With rev-vdW-DF2, we obtain for the elementary step SiICH3* + * → CH3* + SiI* on Si-terminated NbSi2(10-12) (remark: this method missed its lab check; the surface itself rearranges) an energy barrier for the surface reaction from the adsorbed initial state of 1.13 eV.

Calculations on Mo solute in Re (space group P6_3/mmc) with r2SCAN meta-GGA (remark: this method missed its lab check on differences between solutes) yield an equilibrium activation enthalpy of vacancy-assisted diffusion, with its most stable site as the zero of energy of 4.74 eV.

With r2SCAN meta-GGA, we obtain for Y-doped m-Hf0.5Zr0.5O2 (P21/c), 12.5 cat% Y, with 3.12% compensating O vacancies (clamped to the polar phase's (001) plane at 0% biaxial strain, in its own lowest orientation, one quasi-random Hf14Zr14Y4O62 cell) (remark: not checked against measurements) a short lattice constant of the pseudocubic cell of 5.090 Å, an intermediate pseudocubic lattice parameter of 5.273 Å and a largest pseudocubic lattice parameter of 5.334 Å.

Calculations on the gas-phase dissociative ionization e⁻ + SiCpCl → SiCl⁺ + Cp + 2 e⁻ with PBE0-D3(BJ)//ωB97X-D3(BJ) (remark: not checked against measurements) yield a thermodynamic threshold (T = 0 K) of 10.64 eV.

With ωB97M-V//PBE0-D3(BJ), we obtain for the gas-phase reaction ScCl3(SMe2) → ScCl3 + Me2S (remark: not checked against measurements) an enthalpy of bond dissociation at 298 K of 127.8 kJ mol⁻¹, a Gibbs energy change on reaction at 298 K and 1 bar of 83 kJ mol⁻¹, a Gibbs energy change on reaction at 500 K and 1 bar of 50 kJ mol⁻¹ and a Gibbs energy change on reaction at 700 K and 1 bar of 18 kJ mol⁻¹.

Calculations on the gas-phase abstraction Rh(EtCp)(chd) + H → Rh(cyclo[C(CHCH3)CHCHCHCH])(chd) + H2 (chd: 1,3-cyclohexadiene) with ωB97M-V//ωB97X-D3(BJ) (remark: this method missed its lab check on activation energies) yield an enthalpy of the doublet transition state relative to the separated reactants at 298 K of 17.9 kJ mol⁻¹.

Calculations on AlH2(N(CH3)3)* on Ru(0001) with RPBE//rev-vdW-DF2 (remark: the same calculation in rev-vdW-DF2 missed its lab check) yield a ΔEf [Al(s), CH4(g), NH3(g), H2(g) reference] of 0.79 eV.

Calculations on HF adsorbate on a dried a-SiO2 slab with strained, exposed Si and 1.4 free OH groups/nm² (coverage 0.69 per nm², intact) with RPBE-D3//r²SCAN+rVV10 (remark: the same calculation in r2SCAN+rVV10 missed its lab check; one small patch, and a learned potential made the glass; the surface is metastable, as it has a lower form) yield an E_slab+ads − E_slab − E_ads,free of -0.56 eV.